Computed values

formula & space group & case & functional & remark & result \\
\hline
Mo & Im-3m & free-standing 2.9 nm thick (110) film, 13 atomic layers, 300 K, current along [1-1-1] & r²SCAN & not checked against measurements & width-normalised ballistic conductance for a chemical potential shift of -0.2 eV 43.6 G₀/nm; width-normalised ballistic conductance for a chemical potential shift of -0.1 eV 45.3 G₀/nm; width-normalised ballistic conductance for a chemical potential shift of +0.1 eV 48.2 G₀/nm; width-normalised ballistic conductance for a chemical potential shift of +0.2 eV 51.4 G₀/nm \\
free pair of neutral fluorine and rubidium atoms & - & classical trajectories on the repulsive branch of the lowest potential curve found, F impinging on stationary Rb, laboratory impact energy & scalar-relativistic r2SCAN & not checked against measurements & nuclear stopping cross section at 122 eV 100 eV Å²; nuclear stopping cross section at 367 eV 181 eV Å²; nuclear stopping cross section at 1222 eV 295 eV Å²; nuclear stopping cross section at 3667 eV 396 eV Å² \\